Crystal	Case	Theory	Remark	Result
a 3-layer stack of MoSi2N4 in AbBcBbA BcCaCcB AbBcBbA stacking	sites lettered from the bottom, anions in capitals	optB86b-vdW	not checked against measurements	difference in mean electrostatic potential at the atomic sites (layer 2 minus layer 1, counted from the bottom) 135.0 mV; difference in mean electrostatic potential at the atomic sites (layer 3 minus layer 2, counted from the bottom) -135.0 mV
stack of α-In2Se3-type Ga2Se3 (fourfold side down), α-In2Se3-type Ga2Se3 (fourfold side down) and α-In2Se3-type Ga2Se3 (fourfold side up) (bottom to top) in AbBcA BcCaB CbAaC stacking	anion positions in capital letters, lowest atomic plane first	rev-vdW-DF2	not checked against measurements; rough, as the gap is nearly or fully closed	difference in mean electrostatic potential at the atomic sites (layer 2 minus layer 1, counted from the bottom) -874.7 mV; difference in mean electrostatic potential at the atomic sites (layer 3 minus layer 2, counted from the bottom) 73.7 mV
5-monolayer-thick WS2 film stacked AbA/BcB/AbA/CaC/AcA from bottom to top	anion positions in capital letters, lowest atomic plane first	DFT (LDA)	not checked against measurements	difference in mean electrostatic potential at the atomic sites (layer 2 minus layer 1, counted from the bottom) -65.6 mV; difference in mean electrostatic potential at the atomic sites (layer 3 minus layer 2, counted from the bottom) 77.6 mV; difference in mean electrostatic potential at the atomic sites (layer 4 minus layer 3, counted from the bottom) 77.9 mV; difference in mean electrostatic potential at the atomic sites (layer 5 minus layer 4, counted from the bottom) -12.2 mV
5-layer stack of BN in Ab Bc Cb Bc Ab stacking	anion positions in capital letters, lowest atomic plane first	DFT (LDA)	not checked against measurements	difference in mean electrostatic potential at the atomic sites (layer 2 minus layer 1, counted from the bottom) 161.1 mV; difference in mean electrostatic potential at the atomic sites (layer 3 minus layer 2, counted from the bottom) 4.1 mV; difference in mean electrostatic potential at the atomic sites (layer 4 minus layer 3, counted from the bottom) -4.1 mV; difference in mean electrostatic potential at the atomic sites (layer 5 minus layer 4, counted from the bottom) -161.1 mV
5-layer stack of MoS2 in AbA BcB CbC BaB AcA stacking	anion positions in capital letters, lowest atomic plane first	DFT (LDA)	not checked against measurements	difference in mean electrostatic potential at the atomic sites (layer 2 minus layer 1, counted from the bottom) -68.8 mV; difference in mean electrostatic potential at the atomic sites (layer 3 minus layer 2, counted from the bottom) -1.9 mV; difference in mean electrostatic potential at the atomic sites (layer 4 minus layer 3, counted from the bottom) -80.7 mV; difference in mean electrostatic potential at the atomic sites (layer 5 minus layer 4, counted from the bottom) -96.0 mV
an 8-layer stack of H-MoTe2 in AbA BcB CaC AbA BcB CaC AbA BcB stacking	sites lettered from the bottom, anions in capitals	optB86b-vdW	not checked against measurements	difference in mean electrostatic potential at the atomic sites (layer 2 minus layer 1, counted from the bottom) -46.4 mV; difference in mean electrostatic potential at the atomic sites (layer 3 minus layer 2, counted from the bottom) -56.6 mV; difference in mean electrostatic potential at the atomic sites (layer 4 minus layer 3, counted from the bottom) -56.4 mV; difference in mean electrostatic potential at the atomic sites (layer 5 minus layer 4, counted from the bottom) -56.2 mV; difference in mean electrostatic potential at the atomic sites (layer 6 minus layer 5, counted from the bottom) -56.2 mV; difference in mean electrostatic potential at the atomic sites (layer 7 minus layer 6, counted from the bottom) -56.4 mV
5-layer stack of WSe2 in AbA CaC AbA BcB CbC stacking	anion positions in capital letters, lowest atomic plane first	rev-vdW-DF2	not checked against measurements	difference in mean electrostatic potential at the atomic sites (layer 2 minus layer 1, counted from the bottom) 60.7 mV; difference in mean electrostatic potential at the atomic sites (layer 3 minus layer 2, counted from the bottom) -51.9 mV; difference in mean electrostatic potential at the atomic sites (layer 4 minus layer 3, counted from the bottom) -52.6 mV; difference in mean electrostatic potential at the atomic sites (layer 5 minus layer 4, counted from the bottom) -10.8 mV
vertical stack of 4 MoSe2 monolayers in the order AbA/CaC/AcA/CbC	anion positions in capital letters, lowest atomic plane first	r2SCAN+rVV10	not checked against measurements	difference in mean electrostatic potential at the atomic sites (layer 2 minus layer 1, counted from the bottom) 54.5 mV; charge transfer (CT) in electrons from lower layer 1 to upper layer 2 -1.58 ×10¹² cm⁻²; difference in mean electrostatic potential at the atomic sites (layer 3 minus layer 2, counted from the bottom) 0.0 mV; charge transfer (CT) in electrons from lower layer 2 to upper layer 3 0.00 ×10¹² cm⁻²; difference in mean electrostatic potential at the atomic sites (layer 4 minus layer 3, counted from the bottom) -54.5 mV; charge transfer (CT) in electrons from lower layer 3 to upper layer 4 1.58 ×10¹² cm⁻²